the reaction CH3CHCH* → CH3CCH* + H* on Ru(10-11) was studied in harmonic transition-state theory on r²SCAN+rVV10//rev-vdW-DF2 (remark: the same calculation in rev-vdW-DF2 missed its lab check on barriers), where its log₁₀ of the forward rate constant k_f (s⁻¹) at 200 °C equals 12.3, its log₁₀ of the forward rate constant k_f (s⁻¹) at 300 °C equals 12.4, its log₁₀ of the forward rate constant k_f (s⁻¹) at 400 °C equals 12.6 and its log₁₀(k_−1/s⁻¹), reverse step, per site with θ = 1 for each reacting adsorbate, T = 300 °C equals 4.8.
the decomposition of surface-bound MoO2Br2 to surface-bound MoOBr2 and O on Mo(110) with 7.1 coadsorbed NH per nm² (simulation cell of 1.12 nm² in the surface plane) was studied in harmonic transition-state theory on rev-vdW-DF2 (remark: this method missed its lab check on clean surfaces' barriers; the layer rearranges into a higher form than its reference, and a lower one may exist; the layer has a lower arrangement that the search missed; the search may have missed a lower arrangement of the layer; may be too fast, as any rise to the separated fragments isn't counted), where its log₁₀ of the forward rate constant k_f (s⁻¹) at 200 °C equals 8.1, its log₁₀ of the forward rate constant k_f (s⁻¹) at 300 °C equals 9.0 and its log₁₀ of the forward rate constant k_f (s⁻¹) at 400 °C equals 9.5.
*COOH → *CO2 + *H over Rh(111) was studied in harmonic transition-state theory on rev-vdW-DF2 (remark: this method missed its lab check on barriers), where its log₁₀ of the forward rate constant k_f (s⁻¹) at 200 °C equals 4.9, its log₁₀ of the forward rate constant k_f (s⁻¹) at 300 °C equals 6.4, its log₁₀ of the forward rate constant k_f (s⁻¹) at 400 °C equals 7.4 and its log₁₀(k_−1/s⁻¹), reverse step, per site with θ = 1 for each reacting adsorbate, T = 300 °C equals 4.2.